First-principles data

Rh3Sn4, (100) film, around 12 Å in thickness by WC → work function 4.03 eV
tetragonal platinum silicide(110) surface in I4/mcm, 11.6-Å-thick slab by MS-PBEl → work function 4.27 eV [experiment: PtSi (Pnma): work function 5.4 eV (300 K)]
cubic HgSnBi2(110) surface in Fm-3m, 5.4-Å-thick slab by r2SCAN+SOC (remark: doubtful) → work function 4.06 eV
rhombohedral Ta3C2(10-11) surface in R-3c, 6.7-Å-thick slab by MS-B86bl → work function 3.48 eV
hexagonal Mn3Ni(10-10) surface in P63/mmc, 4.3-Å-thick slab by GGA-PBEsol → work function 4.99 eV
NbMnCoGa in F-43m, (110) surface, 10.4 Å film by r²SCAN (remark: doubtful) → work function 4.49 eV
tetragonal TiMnSb(001) surface in P4/nmm, 12.1-Å-thick slab by r²SCAN → work function 3.52 eV
LaMn2GeSi in I4mm, (100) surface, 8.0 Å film by r²SCAN (remark: doubtful) → work function 3.94 eV